compound	space group	system	theory	remark	result
SiO2 on Si(001) (model 2)	-	Si dangling bond (backed by three Si, a model of the Pb1 centre) near the interface, 1.1 Å into the Si from interface 2, total charge 0, reaction: Si-H → H in one of that atom's back bonds	HSE06 + transition-state theory with a kT/h prefactor	one path at one site in one model; the bonds that change differ from those named; an end point may not be fully relaxed; more than one step, with one saddle converged; this method missed its lab check	log10 k<sub>f</sub> (k<sub>f</sub> in s⁻¹, ZPE-corrected) at 125 °C -10.6; log10 k<sub>f</sub> (k<sub>f</sub> in s⁻¹, ZPE-corrected) at 400 °C -0.8; common logarithm of the zero-point-corrected back-reaction rate in s⁻¹ at 125 °C 7.7; common logarithm of the zero-point-corrected back-reaction rate in s⁻¹ at 400 °C 10.1
MoH* dissociation to Mo* and H* on the Si-terminated Mo<sub>3</sub>Si(110) surface	-	-	rev-vdW-DF2	-	r(Mo···H) of the scissile bond in the transition structure 3.60 angstrom; imaginary frequency of the transition state (magnitude, rigid slab) 290 cm^-1; net adsorbate charge at the transition state from Bader analysis -0.44 e; ΔZPE‡ (forward) -0.04 eV
interstitially dissolved F at the (103)[010] symmetric tilt boundary in C11b WSi<sub>2</sub>	-	ground-state interstitial site, Γ = 1/1.00 atoms/nm²	r2SCAN	not checked against measurements	E<sub>seg</sub> relative to a bulk WSi<sub>2</sub> interstitial site (negative = bound) -1.92 eV
zinc-blende InP	F-43m	interstitial P, charge 0, spin 1/2, about Cs symmetry, nucleus: In with 4 P at 2.45 to 2.60 Å, 2.45 Å from the atom with the most spin	PBEsol on HSE06 geometries	-	net spin within the atom's Voronoi cell 0.011 electrons
solution-phase reaction HCl + SiH(SiH<sub>3</sub>)<sub>3</sub> → H<sub>2</sub> + SiCl(SiH<sub>3</sub>)<sub>3</sub> (solvent: water)	-	undissociated solutes at 1 mol L⁻¹ in pure water, no explicit solvent molecules	PBE0-D3(BJ)/SMD//B3LYP-D4	checked against only a few measurements	ΔG at 25 °C -54.5 kJ mol⁻¹
adsorbed NO on Al/Rh-terminated RhAl(110)	-	-	detailed balance with unit sticking on rev-vdW-DF2	this method missed its lab check on binding energies	log10 k<sub>des</sub>(200 °C) in s⁻¹ -1.6; log10 k<sub>des</sub>(300 °C) in s⁻¹ 1.5; log10 k<sub>des</sub>(400 °C) in s⁻¹ 3.6
pseudomorphic Os overlayer on Cu(111)	-	1 ML	r²SCAN+rVV10	-	work function (WF) 5.85 eV; minimum first-layer–substrate Cu distance 2.63 angstrom; q<sub>Bader</sub> per atom (first layer) -0.12 e; magnitude of the Hirshfeld spin moment per top-layer atom 0.00 Bohr magnetons; d-band center of the topmost atomic layer (E<sub>F</sub> = 0) -1.97 eV
β-Si<sub>3</sub>N<sub>4</sub>	-	Si-site Cr (Cr<sub>Si</sub>), charge -1, spin 3/2, about Cs symmetry, nucleus: Si with 4 N at 1.68 to 1.76 Å, 3.0 Å from the atom with the most spin, mean of 2 alike	r²SCAN on HSE06 geometries	-	net spin within the atom's Voronoi cell 0.008 electrons
an α-In2Se3-type monolayer of In2Se3	-	at +2% biaxial strain, relaxed from a polar start, fourfold metal below and sixfold above	HSE06 on r²SCAN+rVV10 geometries	not checked against measurements	theoretical E<sub>gap</sub> 1.5 eV
a CuInP2S6-type monolayer of CuInP2Se6	-	relaxed from a polar start, dipole pointing up	HSE06 on r²SCAN+rVV10 geometries	not checked against measurements; another form is lower than the polar one	theoretical E<sub>gap</sub> 2.0 eV
LaAlO<sub>3</sub> perovskite	-	stress-free, space group Imma, pseudocubic axes a ≤ b ≤ c	PBEsol on r²SCAN+rVV10 geometries	not checked against measurements; its symmetry isn't settled	average BEC of La along a 4.37 e; average Born effective charge of La along the b axis 4.48 e; average Born effective charge of La along the c axis 4.48 e; average BEC of Al along a 2.92 e; average Born effective charge of Al along the b axis 2.91 e; average Born effective charge of Al along the c axis 2.91 e
gaseous SiI4	-	name: silicon tetraiodide	CCSD(T)//ωB97X-D3(BJ)	not checked against measurements	adiabatic ionization energy (rearranged cation) 9.15 eV; EA_v 0.81 eV; EA_adiab 1.74 eV; vertical detachment energy (VDE) of the anion 2.56 eV
amorphous form of AlOF	-	reaction Al* + 3 F* + 2 SiH4(g) → Al vacancy + AlH2F(g) + 2 SiH3F(g) at a top Al atom (originally bonded to 4 F and 2 O), for a reconstructed variant of the surface, lateral cell area 1.39 nm²	HSE06-D3(BJ)//r²SCAN+rVV10	r2SCAN+rVV10 missed its lab check on which materials etch; one site of one small amorphous model	energy change of the overall reaction per etched atom 6.39 eV
PSG with a 1:8 P:Si atomic ratio (modeled as Si<sub>32</sub>P<sub>4</sub>O<sub>74</sub>)	-	reaction P-O + H2 → P-H + H-O of one molecule with one P-O bond, one 1.58 Å bond screened for low product energy, nearest neighbours 4 O for the attacked P and 1 P plus 1 Si for the leaving O, whose bond angle is 147°	rev-vdW-DF2 on r²SCAN+rVV10 geometries	not checked against measurements; the glass is a bond-switching model	E(pre-reaction complex) − E(empty glass) − E(free molecule) 0.01 eV
a-InGaZnO<sub>4</sub> (6.9 OH/nm²)	-	reaction MoO2Cl2 → MoO2Cl* + Cl* at a full inhibitor layer of aniline (bound by aniline + OH* → C6H6N* + H2O; 4.3 per nm²), lateral cell area 1.16 nm², under 10 Pa of gas	transition-state theory on rev-vdW-DF2//r²SCAN+rVV10	not checked against measurements; an unconfirmed saddle; one patch of a glass that a learned potential made; the product can fall back, so it assumes a further step that takes 1 s; the slab has a lower form; with estimated vibrations	log₁₀ of the net reaction rate per surface site (s⁻¹) at 250 °C, side reactions ignored -10.1; log₁₀ of the net reaction rate per surface site (s⁻¹) at 400 °C, side reactions ignored -10.8; log₁₀ of the net reaction rate per surface site (s⁻¹) at 550 °C, side reactions ignored -11.2
Rh(CH<sub>2</sub>CHCH<sub>2</sub>)<sub>3</sub> adsorbed on CO-precovered Rh(111) with 5.7 CO per nm²	-	periodic surface cell of 1.57 square nanometres	r²SCAN+rVV10//rev-vdW-DF2	the same calculation in rev-vdW-DF2 missed its lab check on clean surfaces; the slab's lower magnetic state isn't used	energy of adsorption (negative = exothermic) -2.71 eV